Simulation summary

1. TcTaLaO6 (space group F-43m): r2SCAN meta-GGA average volume per atom 13 A^3/atom
2. V2O5 (space group C2/m), (001) surface: r2SCAN+rVV10 valence band maximum below the vacuum level 9.5 eV
3. Co5AsO8 (space group R-3m): r2SCAN+U maximum atomic magnetic moment μ_max 2.50 Bohr magnetons, magnetization 0.16 T, absolute DOS spin polarization at E_F 100 %, energy advantage of parallel spin alignment over the best alternative arrangement -48 meV per magnetic atom
4. Ag4CaO3 (space group Ima2): r2SCAN meta-GGA average volume per atom 15 A^3/atom
5. Sr4SiSe2 (space group C2/m), spin-restricted: r2SCAN meta-GGA calculated bandgap energy 0.0 eV
6. Rh2Fe4Y2LaGeSi5 (space group Cmcm): r2SCAN meta-GGA E_f -0.7 eV/atom
7. NbBiSrO5 (space group P21/c): r2SCAN meta-GGA average volume per atom 14 A^3/atom
8. WCu2O6 (space group P1): r2SCAN meta-GGA average volume per atom 12 A^3/atom
9. VOsSn2Na4O12 (space group P-1): HSE06 hybrid DFT calculated bandgap energy 1.1 eV
10. Ba2Sb (space group I4/mmm), (101) slab: r2SCAN+rVV10 surface energy per unit area 0.5 J/m2
11. PdSi3 (space group R-3m): r2SCAN meta-GGA ρ_calc 4.43 g/cm3, decomposition energy ΔE_d (compound minus competing phases) 157 meV atom⁻¹, cohesive energy of the solid 4.62 eV/atom, density of states at the Fermi level 0.20 per eV per atom
12. MoYO3 (space group Pnma): r2SCAN meta-GGA average volume per atom 12 A^3/atom
13. CoBi2Te5 (space group P-1): r2SCAN+rVV10 calculated bandgap energy 0.0 eV
14. AgCsF6 (space group P42/mcm): r2SCAN meta-GGA E_f -1.5 eV/atom
15. Mg2BPN4 (space group I-4): r2SCAN meta-GGA ρ_calc 3.33 g/cm3, decomposition energy ΔE_d (compound minus competing phases) 147 meV atom⁻¹, cohesive energy of the solid 5.06 eV/atom
16. Mn2GeO4 (space group Pnma): r2SCAN+U modulus of rigidity (G) 47 GPa, elastic modulus (E) 124 GPa